The (100) surface of Zr4Cu3 (I4/mmm) was studied in r2SCAN, where its surface energy per unit area equals 1.9 J/m^2.
Within r2SCAN+rVV10, the (311) surface of SnGe (F-43m) is found to have a surface energy per unit area of 1.1 J/m^2.
Within r2SCAN+rVV10, the (001) surface of Cd2Ge2SbAs3 (C2) is found to have a surface energy per unit area of 0.7 J/m^2.
Within r2SCAN, the (2-13) surface of K8Ag8Bi7ScCl40 (P-1) is found to have a surface energy per unit area of 0.2 J/m^2.
A (112) slab of Fe7Ga (P4/mmm) was studied in r2SCAN, where its surface energy per unit area equals 2.3 J/m^2.
A (11-22) slab of TiAsH (P-6m2) was studied in r2SCAN+rVV10, where its surface energy per unit area equals 1.7 J/m^2.
A (011) slab of NbBrCl4 (P-1) was studied in r2SCAN+rVV10, where its surface energy per unit area equals 0.1 J/m^2.
Within r2SCAN, a (001) slab of Fe3Pd2 (I4/mmm) is found to have a surface energy per unit area of 2.0 J/m^2.
The (110) surface of CsI7 (Cmcm) was studied in r2SCAN+rVV10, where its surface energy per unit area equals 0.1 J/m^2.
Within r2SCAN, the (110) surface of TiZn2Ge (P4/mmm) is found to have a surface energy per unit area of 1.3 J/m^2.
A (22-1) slab of pyroxene NaMnGe2O6 was studied in r2SCAN+U, where its surface energy per unit area equals 1.0 J/m^2.
Within r2SCAN, the (100) surface of Ti5NbC4 (C2/m) is found to have a surface energy per unit area of 1.8 J/m^2.